First-principles data

Crystal & System & Functional & Remark & Short lattice constant of the pseudocubic cell [Å] & Middle pseudocubic lattice parameter [Å] & Largest of the three pseudocubic cell lengths [Å] \\
\hline
tetragonal (P42/nmc) HfO2 with La on 12.5% of the cation sites and Nb on 12.5% of the cation sites & stress-free, one quasi-random Hf24La4Nb4O64 cell & r²SCAN+rVV10 & not checked against measurements & 5.135 & 5.144 & 5.216 \\
monoclinic (P21/c) HfO2 with Y on 12.5% of the cation sites and Ta on 12.5% of the cation sites & stress-free, one quasi-random Hf24Y4Ta4O64 cell & r²SCAN+rVV10 & not checked against measurements & 5.106 & 5.210 & 5.263 \\
antipolar Pbca-ZrO2 with 6.25% of the host cations replaced by titanium & Zr30Ti2O64 SQS supercell, one configuration, matched to the polar phase's (111) plane at -2% biaxial strain, own lowest-energy orientation & DFT (PBEsol) & not checked against measurements & 4.972 & 5.024 & 5.198 \\
Cd-doped monoclinic ZrO2 (P21/c) with Cd on 9.38% of cation sites and charge-compensating vacancies on 4.69% of O sites & relaxed lattice parameters and positions (zero stress), one Zr29Cd3O61 SQS, no configurational averaging & DFT (PBEsol) & not checked against measurements & 5.159 & 5.181 & 5.313 \\